crystal  space group  theory  mean plasma frequency [eV]
TaNbN2  P-6m2  r²SCAN, from the Fermi surface  1.09
tetragonal MgGaAl2  P4/mmm, No. 123  r²SCAN+rVV10, from the Fermi surface  9.72